Compound	Space group	Case	Functional	Remark	Result
cubic perovskite strontium titanium oxide	-	La_Sr, 25% La	PBEsol	doubtful	net spin moment of the cell 0.258 μB; largest spin moment on one atom 0.050 μB
Ti2CN	R-3m	Mn_Ti, 1 in 14	PBE	-	lattice constant a 3.021 Å; lattice constant c 14.85 Å; mean distance from the doped site to its 6 nearest neighbours 2.118 Å; change in volume per atom -1.000 %